First-principles data

r²SCAN+SOC predicts that Sn₂PbSi (P3m1) (3 GPa) has an electronic DOS in a window of about ±0.2 eV centered on the Fermi energy of 0.161 states/eV per atom.
HISS predicts that Ba₂CrSbO₆ (Fm-3m) has a net spin moment of 0.30 μB per atom.
optB86b-vdW gives Ba2Ga3Si (P6/mmm) a calculated band gap of 0.00 eV.
TM gives CuAu₂AsSe₄ (I-42m) a volume of 23.7 Å3/atom.
r²SCAN gives TaPt (P4/mmm) (remark: without LO-TO splitting) a maximum zone-center phonon frequency (no LO-TO splitting) of 160 cm⁻¹.
GGA-PBEsol gives CuAgAl2Se2Te2 (P1) a hole effective mass m_h* harmonically averaged over directions of 0.262 m_e, a G_H of 22.24 GPa, a modulus of elasticity (Hill average) of 59.35 GPa, a highest Γ-point phonon frequency of the simulation cell of 346.5 cm⁻¹, a formation energy referenced to the Cc phases of CuAlSeTe and AgAlSeTe of 6.307 meV/atom and a Hill-averaged Poisson ratio of 0.335.
r²SCAN gives ZrNi2Si2 (I4/mmm) a resistivity ρ at 300 K of 12.5 micro-ohm cm.
HSE gives HfMoGe (Pnma) (ε_[010] = +1.5%, uniaxial) an electronic DOS in a window of about ±0.4 eV centered on the Fermi energy of 0.319 states/eV per atom, a strain energy of 1.611 meV/atom and a uniaxial stress σ (positive in tension) of 2.109 GPa.
r²SCAN predicts that CdZn₇S₄Se₄ (P3m1) has a lowest ω_opt(Γ) (< 0 if imaginary) of 25.12 cm⁻¹, an average κ_L at 300 K of 6.872 W/(m·K), a lattice thermal conductivity κ_⊥ (normal to c) at 300 K of 7.615 W/(m·K), a c-axis κ_lat at 300 K of 5.385 W/(m·K) and a lattice thermal conductivity (κ_xx + κ_yy + κ_zz)/3 at 300 K with one isotope per element of 7.129 W/(m·K).
GGA-PBEsol predicts that indium monoxide (I4/mmm) has a lowest ω_opt(Γ) (< 0 if imaginary) of 131.2 cm⁻¹, an average κ_L at 300 K of 22.39 W/(m·K), a lattice thermal conductivity κ_⊥ (normal to c) at 300 K of 24.18 W/(m·K), a c-axis κ_lat at 300 K of 18.81 W/(m·K) and a lattice thermal conductivity (κ_xx + κ_yy + κ_zz)/3 at 300 K with one isotope per element of 22.42 W/(m·K).
r²SCAN predicts that sodium ozonide (P2₁) (ε_[001] = +1%, uniaxial) (remark: doubtful: the differences between the cells may be largely numerical noise or rounding; without LO-TO splitting) has a maximum zone-center phonon frequency (no LO-TO splitting) of 1083 cm⁻¹.
LDA predicts that SrTi2Pt2 (I4/mmm) has an electronic DOS in a window of about ±0.2 eV centered on the Fermi energy of 0.623 states/eV per atom.